{"formula": "CsScTe2", "sg": "P63/mmc", "xc": "r²SCAN", "density [g/cm³]": 4.953, "mean distance to the nearest neighbour [Å]": 3.179, "lattice constant a [Å]": 4.356, "lattice constant c [Å]": 17.67, "mean distance from the Sc site to its 6 nearest neighbours [Å]": 2.979}